Simulation summary

- amorphous mixed oxide of indium, gallium and zinc in the atomic proportions 4:2:3, O atom (neighbours Zn at 2.02 Å (which has 4 O), In at 2.04 Å (5 O), Zn at 2.11 Å (5 O), In at 2.12 Å (6 O)), quenched, defect-free, sample ID 1, 1 eV broadening applied, energy calibrant: measured ZnO peak: LAK with a full core hole on r2SCAN geometries (remark: such values missed their lab check; a learned potential made the glass) E_onset (O K-edge, σ = 0.25 Mb) 531.46 eV, E_centroid (O K-edge XAS, 528–548 eV) 538.70 eV, O K-edge XAS peak position (1st of 5 peaks) 533.4 eV, O K-edge XAS peak position (peak 2 of 5) 535.7 eV, O K-edge photoabsorption peak location (no. 3 of 5) 538.6 eV, O K-edge XAS peak position (4th of 5 peaks) 540.3 eV
- amorphous mixed oxide of indium, gallium and zinc in the atomic proportions 1:3:6, O atom (neighbours Zn at 1.97 Å (which has 4 O), Zn at 2.00 Å (4 O), In at 2.03 Å (5 O); 2.81 Å from the defect) at an O vacancy (charge 0; the missing O was bonded to 1 In, 2 Ga and 1 Zn; nearest metals Ga at 1.6 Å, Ga at 1.7 Å, Zn at 1.8 Å, In at 2.8 Å and Ga at 3.2 Å), broadened by 1 eV, energy scale aligned to the experimental peak of ZnO: r2SCAN with half a core hole (remark: such values missed their lab check; a learned potential made the glass) E_onset (O K-edge, σ = 0.25 Mb) 530.51 eV, E_centroid (O K-edge XAS, 528–548 eV) 538.69 eV, O K-edge XAS peak position (1st of 4 peaks) 534.1 eV, O K-edge XAS peak position (peak 2 of 4) 538.1 eV, O K-edge photoabsorption peak location (no. 3 of 4) 540.6 eV, O K-edge XAS peak position (4th of 4 peaks) 544.1 eV
- amorphous form of InGaZnO4, O atom (neighbours Ga at 1.85 Å (which has 4 O), In at 2.12 Å (5 O), In at 2.15 Å (5 O); 3.6 Å from the defect) at an O vacancy (charge 0; the missing O was bonded to 3 In and 1 Ga; nearest metals Ga at 1.4 Å, In at 1.9 Å, In at 2.2 Å, In at 2.6 Å and Ga at 3.4 Å), broadened by 1 eV, energy scale aligned to the experimental peak of ZnO: r2SCAN with a full core hole (remark: such values missed their lab check; a learned potential made the glass) E_onset (O K-edge, σ = 0.25 Mb) 531.90 eV, E_centroid (O K-edge XAS, 528–548 eV) 538.52 eV, O K-edge XAS peak position (1st of 2 peaks) 533.3 eV, O K-edge XAS peak position (peak 2 of 2) 539.1 eV
- amorphous In-Ga-Zn oxide (In:Ga:Zn = 3:1:1), O atom (of a hydroxyl; neighbours In at 2.14 Å (which has 6 O), In at 2.34 Å (6 O), In at 2.43 Å (5 O); H at 0.969 Å; 0.97 Å from the defect) at interstitial H (charge +1; as a hydroxyl; nearest metals In at 2.5 Å, In at 2.8 Å, In at 2.9 Å, In at 3.1 Å and In at 3.1 Å), 1 eV broadening, energy scale calibrated to ZnO's measured peak: r2SCAN with half a core hole (remark: such values missed their lab check; a learned potential made the glass) E_onset (O K-edge, σ = 0.25 Mb) 533.10 eV, E_centroid (O K-edge XAS, 528–548 eV) 539.85 eV, O K-edge XAS peak position (1st of 4 peaks) 534.6 eV, O K-edge XAS peak position (peak 2 of 4) 536.3 eV, O K-edge photoabsorption peak location (no. 3 of 4) 540.7 eV, O K-edge XAS peak position (4th of 4 peaks) 547.2 eV
- amorphous mixed oxide of indium, gallium and zinc in the atomic proportions 2:1:1, O atom (neighbours Ga at 1.97 Å (which has 4 O), In at 2.19 Å (5 O), In at 2.24 Å (6 O), In at 2.34 Å (6 O)), quenched, defect-free, sample ID 2, 1 eV broadening applied, energy calibrant: measured ZnO peak: r2SCAN with a full core hole (remark: such values missed their lab check; a learned potential made the glass) E_onset (O K-edge, σ = 0.25 Mb) 531.54 eV, E_centroid (O K-edge XAS, 528–548 eV) 538.20 eV, O K-edge XAS peak position (1st of 3 peaks) 533.9 eV, O K-edge XAS peak position (peak 2 of 3) 537.3 eV, O K-edge photoabsorption peak location (no. 3 of 3) 544.7 eV
- amorphous In-Zn oxide (In:Zn = 1:3), O atom (neighbours Zn at 1.99 Å (which has 4 O), Zn at 2.04 Å (5 O), Zn at 2.05 Å (5 O), In at 2.14 Å (5 O); 3.56 Å from the defect) at an O vacancy (charge 0; the missing O was bonded to 2 In and 2 Zn; nearest metals In at 1.7 Å, Zn at 2.3 Å, In at 2.5 Å, Zn at 2.6 Å and Zn at 3.1 Å), 1 eV broadening, energy scale calibrated to ZnO's measured peak: LAK with a full core hole on r2SCAN geometries (remark: such values missed their lab check; a learned potential made the glass; it may ionize in a larger cell; includes a lasting rearrangement of the glass) E_onset (O K-edge, σ = 0.25 Mb) 531.51 eV, E_centroid (O K-edge XAS, 528–548 eV) 538.38 eV, O K-edge XAS peak position (1st of 2 peaks) 536.9 eV, O K-edge XAS peak position (peak 2 of 2) 542.6 eV
- amorphous mixed oxide of indium, gallium and zinc in the atomic proportions 1:3:2, O atom (neighbours Ga at 1.86 Å (which has 4 O), Ga at 1.94 Å (4 O), Zn at 2.17 Å (5 O), In at 2.20 Å (5 O)), quenched, defect-free, sample ID 2, 1 eV broadening applied, energy calibrant: measured ZnO peak: r2SCAN with half a core hole (remark: such values missed their lab check; a learned potential made the glass) E_onset (O K-edge, σ = 0.25 Mb) 532.86 eV, E_centroid (O K-edge XAS, 528–548 eV) 539.16 eV, O K-edge XAS peak position (1st of 2 peaks) 535.7 eV, O K-edge XAS peak position (peak 2 of 2) 538.0 eV
- amorphous mixed oxide of indium, gallium and zinc in the atomic proportions 1:2:1, O atom (neighbours Ga at 1.88 Å (which has 4 O), Zn at 2.03 Å (4 O), Zn at 2.05 Å (4 O); 3.58 Å from the defect) at an O vacancy (charge +2; the missing O was bonded to 1 In and 2 Ga; nearest metals In at 1.8 Å, Ga at 2.1 Å, Ga at 2.9 Å, Zn at 3.2 Å and Ga at 3.3 Å), broadened by 1 eV, energy scale aligned to the experimental peak of ZnO: LAK with a full core hole on r2SCAN geometries (remark: such values missed their lab check; a learned potential made the glass) E_onset (O K-edge, σ = 0.25 Mb) 532.27 eV, E_centroid (O K-edge XAS, 528–548 eV) 538.18 eV, O K-edge XAS peak position (1st of 3 peaks) 533.9 eV, O K-edge XAS peak position (peak 2 of 3) 537.6 eV, O K-edge photoabsorption peak location (no. 3 of 3) 544.0 eV
- amorphous In-Ga-Zn oxide (In:Ga:Zn = 1:1:4), O atom (neighbours Zn at 1.93 Å (which has 2 O), Zn at 2.05 Å (4 O), In at 2.14 Å (5 O), In at 2.15 Å (5 O); 3.14 Å from the defect) at an O vacancy (charge 0; the missing O was bonded to 1 In and 3 Zn; nearest metals Zn at 1.5 Å, Zn at 1.7 Å, Zn at 1.8 Å, In at 2.3 Å and Zn at 3.3 Å), 1 eV broadening, energy scale calibrated to ZnO's measured peak: LAK with a full core hole on r2SCAN geometries (remark: such values missed their lab check; a learned potential made the glass) E_onset (O K-edge, σ = 0.25 Mb) 531.48 eV, E_centroid (O K-edge XAS, 528–548 eV) 538.69 eV, O K-edge XAS peak position (1st of 3 peaks) 533.6 eV, O K-edge XAS peak position (peak 2 of 3) 538.5 eV, O K-edge photoabsorption peak location (no. 3 of 3) 545.5 eV
- indium gallium oxide (amorphous, 3 In per 1 Ga), O atom (neighbours In at 2.12 Å (which has 6 O), In at 2.17 Å (5 O), In at 2.26 Å (6 O), In at 2.27 Å (5 O); 2.76 Å from the defect) at an O vacancy (charge +2; the missing O was bonded to 2 In and 1 Ga; nearest metals In at 2.4 Å, In at 2.5 Å, Ga at 3.0 Å, In at 3.2 Å and Ga at 3.4 Å), broadened by 1 eV, energy scale aligned to the experimental peak of ZnO: r2SCAN with a full core hole (remark: such values missed their lab check; a learned potential made the glass) E_onset (O K-edge, σ = 0.25 Mb) 531.41 eV, E_centroid (O K-edge XAS, 528–548 eV) 538.24 eV, O K-edge XAS peak position (1st of 2 peaks) 533.0 eV, O K-edge XAS peak position (peak 2 of 2) 539.5 eV
- amorphous In-Ga-Zn oxide (In:Ga:Zn = 5:1:3), O atom (neighbours Zn at 1.96 Å (which has 4 O), Zn at 2.09 Å (5 O), In at 2.16 Å (6 O), In at 2.18 Å (6 O)), defect-free, quenched sample 1, 1 eV broadening, energy scale calibrated to ZnO's measured peak: r2SCAN with half a core hole (remark: such values missed their lab check; a learned potential made the glass) E_onset (O K-edge, σ = 0.25 Mb) 531.76 eV, E_centroid (O K-edge XAS, 528–548 eV) 538.46 eV, O K-edge XAS peak position (1st of 2 peaks) 533.7 eV, O K-edge XAS peak position (peak 2 of 2) 538.4 eV
- amorphous mixed oxide of indium, gallium and zinc in the atomic proportions 1:1:2, O atom (neighbours Ga at 1.82 Å (which has 4 O), Zn at 1.90 Å (5 O), Zn at 2.03 Å (4 O), Zn at 2.22 Å (5 O)), quenched, defect-free, sample ID 4, 1 eV broadening applied, energy calibrant: measured ZnO peak: r2SCAN with half a core hole (remark: such values missed their lab check; a learned potential made the glass) E_onset (O K-edge, σ = 0.25 Mb) 532.32 eV, E_centroid (O K-edge XAS, 528–548 eV) 539.32 eV, O K-edge XAS peak position (1st of 4 peaks) 535.5 eV, O K-edge XAS peak position (peak 2 of 4) 538.3 eV, O K-edge photoabsorption peak location (no. 3 of 4) 540.3 eV, O K-edge XAS peak position (4th of 4 peaks) 543.6 eV